HSE06-D3(BJ)//r2SCAN+rVV10 with a CCSD(T) cluster correction run on (101)-oriented alpha-cristobalite SiO2 with a silanol number of 4.9 OH/nm2 (all single silanols), reaction O-SiCl3* + N2H4 → O-SiCl2(NHNH2)* + HCl (co-reactant's ligand exchange; following O-H* + SiCl4 → O-SiCl3* + HCl; the grafted Si is bonded to one O of the surface), simulation cell of area 1.63 nm² (remark: r2SCAN+rVV10 missed its lab check on barriers; a lower path may exist) finished: ΔE‡ relative to the adsorbed reactants = 0.97 eV, transition-state energy relative to the separated reactants = -0.02 eV, reverse barrier height measured from the adsorbed product state = 0.33 eV, largest energy rise from any state to any later state along the reaction coordinate, including product desorption = 1.01 eV